Computed values

ZnGa2SiO6 [Cmcm] / r²SCAN / formation energy per atom -2.27 eV/atom
Ga3AuO6 [P2/m, monoclinic] / r²SCAN / formation energy per atom -1.50 eV/atom
Ru2Bi2O7 [Fd-3m, cubic] / r²SCAN / density 8.82 g/cm^3 / formation energy with respect to competing phases 8 meV/atom / atomization energy per atom 4.59 eV/atom / density of states at the Fermi level 0.24 per eV per atom
FeCoZnCuS4 [P2221, orthorhombic] / r²SCAN+rVV10 / magnetic moment 0.00 μB per atom
WAuSe3 [P21/m, monoclinic] / r²SCAN+rVV10 / density 8.86 g/cm^3 / formation energy with respect to competing phases 50 meV/atom / atomization energy per atom 4.42 eV/atom
Cu3La2SrO7 [Pbam, orthorhombic] / r²SCAN+U / shear modulus 65 GPa / Young's modulus 167 GPa
TiIn6Cu7O14 [R-3, rhombohedral] / r²SCAN (remark: the magnetic order is undecided) / largest local moment 0.55 μB / volume magnetization μ0M 0.02 T / modulus of the electron spin polarization P(EF) 81 % / ferromagnetic stabilization energy relative to the lowest competing magnetic order -2 meV per magnetic atom
WBO4 [I41/amd] / r²SCAN / atomic volume 8.8 Å^3/atom